DFT results

compound & symmetry & method & calculated band gap [eV] \\
\hline
MnZn6In16PbSn8Sb32 & P-42m & hybrid DFT (HSE06) & 0.0 \\
Gd3NbO7 & Cmcm & hybrid DFT (HSE06) & 4.3 \\